| Compound | Space group | Theory | Remark | Result |
|---|---|---|---|---|
| CrCoPt₂ | P4/mmm | HSE06 | doubtful | polycrystalline shear modulus in the Voigt-Reuss-Hill approximation 68.41 GPa; VRH-averaged elastic modulus E 178.2 GPa; C11 226.2 GPa; C12 120.9 GPa; C13 108.4 GPa; C33 225.2 GPa |
| ordered Ga₀.₅Al₁.₅NP | Cm | PBEsol | - | polycrystalline shear modulus in the Voigt-Reuss-Hill approximation 58.73 GPa; VRH-averaged elastic modulus E 151.0 GPa; νH 0.286; empirically estimated Vickers hardness 8.868 GPa; longitudinal wave velocity of the polycrystalline aggregate 7.665 km s⁻¹; polycrystalline transverse sound velocity 4.197 km s⁻¹ |
| MnRh₂Al₃ | P4/mmm | PET-OMat-S (machine-learned potential) | - | polycrystalline shear modulus in the Voigt-Reuss-Hill approximation 86.96 GPa; VRH-averaged elastic modulus E 218.9 GPa; C11 275.5 GPa; C12 115.8 GPa; C13 109.6 GPa; C33 177.0 GPa |
| FeCo₂Ni₄ | R3m | EAM (force field) | - | polycrystalline shear modulus in the Voigt-Reuss-Hill approximation 68.58 GPa; VRH-averaged elastic modulus E 181.1 GPa; C11 294.3 GPa; C12 119.9 GPa; C13 91.00 GPa; C33 316.8 GPa |
| RhPt₂Ni₅ | I4/mmm | MACE-MPA-0 (machine-learned potential) | - | polycrystalline shear modulus in the Voigt-Reuss-Hill approximation 96.34 GPa; VRH-averaged elastic modulus E 252.2 GPa; C11 366.3 GPa; C12 124.5 GPa; C13 177.6 GPa; C33 290.6 GPa |
| Ti₄TaAl₅ | P4/mmm | SevenNet-l3i5 (machine-learned potential) | - | polycrystalline shear modulus in the Voigt-Reuss-Hill approximation 34.00 GPa; VRH-averaged elastic modulus E 93.14 GPa; C11 170.0 GPa; C12 96.49 GPa; C13 97.11 GPa; C33 152.4 GPa |
| Sc₄Ni₂ZnGa | R-3m | PET-OMat-S (machine-learned potential) | - | polycrystalline shear modulus in the Voigt-Reuss-Hill approximation 33.98 GPa; VRH-averaged elastic modulus E 90.54 GPa; C11 139.3 GPa; C12 69.26 GPa; C13 61.70 GPa; C33 146.1 GPa |
| Mg₄Rh₈AlSi₃ | Pm-3m | MACE-MPA-0 (machine-learned potential) | - | polycrystalline shear modulus in the Voigt-Reuss-Hill approximation 83.96 GPa; VRH-averaged elastic modulus E 217.7 GPa; max. Γ phonon freq. (computed cell) 369.6 cm-1; mixing energy relative to MgRh₂Si and MgRh₂Al in the Fm-3m structure -10.22 meV per atom; νH 0.297; longitudinal wave velocity of the polycrystalline aggregate 6.100 km s⁻¹ |
| Sc₅SbP₃Se | Cm | PET-OMat-S (machine-learned potential) | - | polycrystalline shear modulus in the Voigt-Reuss-Hill approximation 52.55 GPa; VRH-averaged elastic modulus E 130.2 GPa; max. Γ phonon freq. (computed cell) 331.4 cm-1; mixing energy relative to Sc₅Sb₄Se and Sc₅P₄Se in the I4/m structure 38.89 meV per atom; νH 0.238; longitudinal wave velocity of the polycrystalline aggregate 6.031 km s⁻¹ |
| Li4Ba2SrCaBi4 | C2/m | PET-OMat-S (machine-learned potential) | - | polycrystalline shear modulus in the Voigt-Reuss-Hill approximation 21.31 GPa; VRH-averaged elastic modulus E 50.98 GPa; max. Γ phonon freq. (computed cell) 342.1 cm-1; mixing energy relative to Li₂BaSrBi₂ and Li₂BaCaBi₂ in the P-3m1 structure 4.865 meV per atom; νH 0.196; longitudinal wave velocity of the polycrystalline aggregate 3.148 km s⁻¹ |
| Ca₃PClIBr | Pmmm | HSE06 | - | polycrystalline shear modulus in the Voigt-Reuss-Hill approximation 24.37 GPa; VRH-averaged elastic modulus E 59.98 GPa; νH 0.231; longitudinal wave velocity of the polycrystalline aggregate 4.725 km s⁻¹; polycrystalline transverse sound velocity 2.796 km s⁻¹; Debye temperature from elastic wave velocities 297.0 K |
| ordered K₂Na₀.₂₅Li₀.₇₅P | Imm2 | PET-OMat-S+D3(BJ) (machine-learned potential) | - | polycrystalline shear modulus in the Voigt-Reuss-Hill approximation 10.91 GPa; VRH-averaged elastic modulus E 27.68 GPa; max. Γ phonon freq. (computed cell) 309.4 cm-1; mixing energy relative to K₂NaP and K₂LiP in the P63/mmc structure 6.952 meV per atom; νH 0.268; longitudinal wave velocity of the polycrystalline aggregate 4.310 km s⁻¹ |
| Sc₃InSi₄O₁₄ | R-3m | r²SCAN | - | polycrystalline shear modulus in the Voigt-Reuss-Hill approximation 148.3 GPa; VRH-averaged elastic modulus E 375.2 GPa; νH 0.265; longitudinal wave velocity of the polycrystalline aggregate 9.851 km s⁻¹; polycrystalline transverse sound velocity 5.572 km s⁻¹; Debye temperature from elastic wave velocities 878.6 K |
| Ga4B2As3Sb3 | P3m1 | SG4 | - | polycrystalline shear modulus in the Voigt-Reuss-Hill approximation 30.19 GPa; VRH-averaged elastic modulus E 78.69 GPa; C11 95.40 GPa; C12 46.68 GPa; C13 43.93 GPa |
| BaMo₃Te₃ | P6₃/m | PET-MAD-S 1.6 (machine-learned potential) | - | polycrystalline shear modulus in the Voigt-Reuss-Hill approximation 24.62 GPa; VRH-averaged elastic modulus E 62.18 GPa; C11 59.72 GPa; C12 28.38 GPa; C13 26.82 GPa; C33 129.2 GPa |
| FeCoPd2AsP | I212121 | MACE-MPA-0 (machine-learned potential) | - | polycrystalline shear modulus in the Voigt-Reuss-Hill approximation 50.56 GPa; VRH-averaged elastic modulus E 138.4 GPa; max. Γ phonon freq. (computed cell) 355.2 cm-1; mixing energy relative to FeCoPd₂P₂ and FeCoPd₂As₂ in the P-4m2 structure 2.631 meV per atom; νH 0.369; longitudinal wave velocity of the polycrystalline aggregate 5.193 km s⁻¹ |